First-principles data

According to HSEsol, monoclinic Na2HgSiO4 [Pc] has a ΔH_f of -1.92 eV atom⁻¹.

At the DFT-r2SCAN level, ScNi6Ge4 [P-6m2] shows a mean atomic volume of 13.0 A^3/atom.

At the HSE06, as a correction to r²SCAN level, the (012) surface of BiScO4 [Pca21] shows an ionization energy (HSE06) of 8.29 eV and an EA (HSE06) of 5.75 eV.

At the DFT-r2SCAN level, hexagonal Al2W3N6 [P63/mcm] shows a total magnetic moment per atom of 0.00 μB per atom.

At the r²SCAN+rVV10 level, trigonal AgScTe2 [P3m1] shows a bulk elastic modulus of 54 GPa.

At the DFT-r2SCAN level, hexagonal SrCuSi [P63/mmc] shows a total magnetic moment per atom of 0.00 μB per atom.

According to r²SCAN+rVV10, triclinic Rb4Sr2ZrNbO7N [P1] has a mean atomic volume of 20.6 A^3/atom.

According to r²SCAN+rVV10, orthorhombic BaCaCuH5 [Ama2] has a mean atomic volume of 13.5 A^3/atom.

According to DFT-r2SCAN, beta-Ta3Ge has a ΔH_f of -0.33 eV atom⁻¹.

At the DFT-r2SCAN level, cubic Cu24Al7Pb [Fm-3m] shows a shear modulus of elasticity of 35 GPa and a Young's modulus E of 97 GPa.

According to DFT-r2SCAN, NH4SmI4 [P2/c] (remark: 4f moments left out) has a total magnetic moment per atom of 0.00 μB per atom.

According to DFT-r2SCAN, the (0001) surface of NaTiAl2B4 [P63/mmc] has an E_surf of 0.36 J/m^2.

At the DFT-r2SCAN level, the (10-10) face of hexagonal Na3RhAu2Sn3 [P-62m] shows an E_surf of 0.61 J/m^2.

According to r²SCAN+rVV10, averaged at 300 K, orthorhombic InAsO4 [Pbcn] has an average effective mass of holes of 4.23 m_0.

At the DFT-r2SCAN level, tetragonal Mg3Pd20Si6 [I4/mmm] shows a mean atomic volume of 15.5 A^3/atom.

At the r²SCAN+U+rVV10 level, rhombohedral CrRuCl6 [R3] shows a site magnetic moment (max.) of 2.75 Bohr magnetons, a μ_0M_s of 0.00 T and a magnetic energy difference ΔE = E_other − E_FM (lowest-energy other order) of -7 meV per magnetic atom.

At the DFT-r2SCAN level, monoclinic MoO3 [P21] shows a shear modulus of elasticity of 34 GPa and a Young's modulus E of 90 GPa.

According to DFT-HSE06, orthorhombic GaAsO4 [Pna21] has a calculated band-gap energy of 5.63 eV.

According to DFT-r2SCAN, orthorhombic ZrPdSb [Pnma] (elements: metals) has a formation energy E_f of the most favorable swap defect between two different elements of 2.01 eV.

At the r²SCAN+rVV10 level, tetragonal BaLa5AlO2Te [P4/mmm] shows a density of 6.48 g/cm^3, an energy relative to competing phases of 158 meV/atom, a cohesive energy of 5.17 eV atom⁻¹ and a density of states at the Fermi level of 0.85 per eV per atom.

According to DFT-r2SCAN, tetragonal Mn4BBi2 [I4/m] (remark: the magnetic order is undecided) has a site magnetic moment (max.) of 3.60 Bohr magnetons, a μ_0M_s of 0.00 T, an unsigned degree of spin polarisation at E_F of 0.00 % and a magnetic energy difference ΔE = E_other − E_FM (lowest-energy other order) of -2 meV per magnetic atom.

At the r²SCAN+rVV10 level, rhombohedral MgCdZn3Se5 [R3m] shows a bulk elastic modulus of 60 GPa.

According to r²SCAN+rVV10, tetragonal In4SnBi2Te [I-42m] has a mean atomic volume of 36.9 A^3/atom.

At the DFT-r2SCAN level, orthorhombic Ni3GeSi5 [Cmce] shows a bulk elastic modulus of 154 GPa.

At the DFT-r2SCAN level, cubic Ti4Ni2N [Fd-3m] shows a density of 6.02 g/cm^3, an energy relative to competing phases of -21 meV/atom, a cohesive energy of 5.58 eV atom⁻¹ and a density of states at the Fermi level of 0.79 per eV per atom.

According to HSE06, as a correction to r²SCAN+rVV10, the (1 1 0) face of monoclinic Hg2InGa2AlS8 [C2/m] has a HSE06 ionisation potential (IP) for the lowest-energy facet of 6.71 eV and an EA (HSE06) of 4.79 eV.

According to DFT-r2SCAN, monoclinic Sr12O11 [P2/m] has a ΔH_f of -2.77 eV atom⁻¹.

At the DFT-r2SCAN level, monoclinic Nb24As17S10 [Cm] shows a mean atomic volume of 17.5 A^3/atom.

At the r²SCAN+U level, Ti3W2O10 [P21/c] shows a calculated E_g (direct) of 0.73 eV.

According to DFT-HSE06, orthorhombic BaSi4O9 [Ama2] has a calculated E_g (direct) of 6.79 eV.

According to r²SCAN, Reuss's bound at 300 K, Ti2GeSi3 [Pmma] has a Reuss bulk modulus K_R at 300 K (r2SCAN) of 119.3 GPa.

At the r²SCAN+rVV10 level, orthorhombic Mg4As2O [Pnma] shows a density of 3.09 g/cm^3, an energy relative to competing phases of 111 meV/atom and a cohesive energy of 3.63 eV atom⁻¹.